Simulation summary

Formula & System & Theory & Remark & Shortest bond length Si-O [Å] & Longest bond length Si-O [Å] & Bond length Si-O (to the adsorbate) [Å] \\
\hline
dried amorphous SiO$_2$ surface with strained, exposed Si and a free OH density of 1.4 nm⁻² & surface Si atom (bonded to 4 O, and to O of the adsorbate; 1.5 Å below the adsorbate-free surface's top heavy atom) beside intact adsorbed EtOH, surface concentration Γ = 0.69 nm⁻² & r2SCAN+rVV10 & one small patch, and a learned potential made the glass; the surface is metastable, as it has a lower form & 1.68 & 1.74 & 1.83 \\